DFT results

An O atom (bonded to 3 In and 1 Zn; to 3 In without the defect; 3.89 Å from the defect) at interstitial H (charge -1; as a hydroxyl; nearest metals Ga at 2.3 Å, Ga at 2.4 Å, In at 2.8 Å, In at 2.8 Å and Zn at 2.9 Å) in amorphous In-Ga-Zn oxide (In:Ga:Zn = 1:1:2) was studied in LAK on r²SCAN geometries (remark: such values missed their lab check; a learned potential made the glass; it may ionize in a larger cell; metals trap two of the electrons, and in HSE06 such forms are almost never as stable as charge +1; includes a lasting rearrangement of the glass; the sign means little, as η is near 1), where its electric quadrupole coupling constant C_Q of the O-17 nucleus equals -3.11 MHz.
Within LAK on r²SCAN geometries, an O atom (bonded to 1 In and 3 Ga; to 3 Ga without the defect; 3.34 Å from the defect) at an O vacancy with one H 3.3 Å away (charge -1; as H on metal; the missing O was bonded to 1 In and 2 Ga; the metals nearest to the vacant site are In at 1.5 Å, Ga at 1.7 Å, Ga at 2.7 Å, Ga at 3.5 Å and In at 3.7 Å) in amorphous In-Ga-O with In:Ga = 1:1 (remark: such values missed their lab check; a learned potential made the glass; metals trap two of the electrons, and in HSE06 such forms are almost never as stable as charge +1) is found to have an electric quadrupole coupling constant C_Q of the O-17 nucleus of 2.05 MHz.
An O atom (bonded to 4 Zn; 3.17 Å from the defect) at an O vacancy (charge +2; the missing O was bonded to 1 Ga and 2 Zn; nearest metals Zn at 2.2 Å, Zn at 2.3 Å, Ga at 2.7 Å, Ga at 3.1 Å and Zn at 3.3 Å) in amorphous Ga-Zn oxide (Ga:Zn = 1:5) was studied in LAK on r²SCAN geometries (remark: such values missed their lab check; a learned potential made the glass; includes a lasting rearrangement of the glass), where its electric quadrupole coupling constant C_Q of the O-17 nucleus equals -1.89 MHz.
An O atom (bonded to 1 In and 3 Zn; 3.20 Å from the defect) at an O vacancy with one H 3.9 Å away (charge -1; as H on metal; the missing O was bonded to 1 Ga and 3 Zn; the metals nearest to the vacant site are Ga at 1.6 Å, Zn at 1.6 Å, Ga at 2.0 Å, Ga at 3.2 Å and Ga at 3.3 Å) in a-In–Ga–Zn–O with cation ratio In:Ga:Zn = 1:3:2 was studied in LAK on r²SCAN geometries (remark: such values missed their lab check; a learned potential made the glass; it may ionize in a larger cell; metals trap two of the electrons, and in HSE06 such forms are almost never as stable as charge +1), where its electric quadrupole coupling constant C_Q of the O-17 nucleus equals -1.67 MHz.